First-principles data

We ran ωB97M-V//ωB97X-D3(BJ) on the gas-phase dissociation InCl2(NHtBu)⁺ → InCl(NHtBu) + Cl⁺ (remark: not checked against measurements; the ion is at best metastable) and found that its fragmentation energy at 0 K is 8.56 eV.
We ran ωB97M-V//ωB97X-D3(BJ) on SiCl⁻ formation by gas-phase elimination of atomic H from SiHCl⁻ (remark: not checked against measurements) and found that its fragmentation energy at 0 K is 3.07 eV.
We ran ωB97M-V//ωB97X-D3(BJ) on the gas-phase dissociation TiCl2(NMe2)2⁺ → TiCl2(NMe2) + NMe2⁺ (remark: not checked against measurements; a ground state's spin is unsure; the ion is taken intact, though it has a lower isomer) and found that its fragmentation energy at 0 K is 3.88 eV.
When the dissociation of VH⁻ into V⁻ and H in the gas phase is calculated with ωB97M-V//ωB97X-D3(BJ) (remark: not checked against measurements), the fragmentation energy at 0 K is 2.60 eV.
When the gas-phase dissociation BCl3(NHMe2)⁺ (in loosely held pieces) → BCl2(NHMe2)⁺ + Cl is calculated with ωB97M-V//ωB97X-D3(BJ) (remark: not checked against measurements), the fragmentation energy at 0 K is 0.98 eV.
When the gas-phase dissociation SiCl2(OMe)⁺ → SiCl(OMe)⁺ + Cl is calculated with ωB97M-V//ωB97X-D3(BJ) (remark: not checked against measurements), the fragmentation energy at 0 K is 4.57 eV.
When BeCl⁻ formation by gas-phase elimination of atomic Cl from BeCl2⁻ is calculated with ωB97M-V//ωB97X-D3(BJ) (remark: not checked against measurements), the fragmentation energy at 0 K is 4.60 eV.
When the gas-phase dissociation GeCl2(NMe2)2⁺ → GeCl(NMe2)2 + Cl⁺ is calculated with ωB97M-V//ωB97X-D3(BJ) (remark: not checked against measurements), the fragmentation energy at 0 K is 9.03 eV.
We ran ωB97M-V//ωB97X-D3(BJ) on the gas-phase dissociation CHCl⁺ → CCl + H⁺ (remark: not checked against measurements) and found that its fragmentation energy at 0 K is 7.68 eV.
When CHCl⁺ formation from gaseous CHClI⁺ by neutral loss of I is calculated with ωB97M-V//ωB97X-D3(BJ) (remark: not checked against measurements), the fragmentation energy at 0 K is 3.40 eV.
We ran ωB97M-V//ωB97X-D3(BJ) on Cl⁻ formation from gas-phase SiCl3(OCH2CF3)⁻ by neutral loss of SiCl2(OCH2CF3) (remark: not checked against measurements) and found that its fragmentation energy at 0 K is 1.95 eV.
When the gas-phase dissociation BCl2(OPh)⁻ → BCl2⁻ + OPh is calculated with ωB97M-V//ωB97X-D3(BJ) (remark: not checked against measurements), the fragmentation energy at 0 K is 3.58 eV.
We ran ωB97M-V//ωB97X-D3(BJ) on the gas-phase dissociation BCl2(acac)⁻ → BCl2⁻ + acac (acac: acetylacetonato) (remark: not checked against measurements) and found that its fragmentation energy at 0 K is 5.76 eV.
We ran ωB97M-V//ωB97X-D3(BJ) on the gas-phase dissociation HfF4(PH3)⁺ (in loosely held pieces) → HfF3(PH3)⁺ + F (remark: not checked against measurements) and found that its fragmentation energy at 0 K is 3.25 eV.
When the gas-phase dissociation WSCl4⁻ → WSCl3⁻ + Cl is calculated with ωB97M-V//ωB97X-D3(BJ) (remark: not checked against measurements), the fragmentation energy at 0 K is 3.75 eV.
When the gas-phase dissociation Zn(SH)2⁺ → Zn(SH)⁺ + SH is calculated with ωB97M-V//ωB97X-D3(BJ) (remark: not checked against measurements), the fragmentation energy at 0 K is 2.05 eV.